Calculated properties

YSc2Zn (Pnma) by r²SCAN (remark: the magnetic order is undecided) -> magnetization M 0.2 μ_B/atom
Hf1 N2 Sc2 (Immm) by r²SCAN -> magnetization M 0.0 μ_B/atom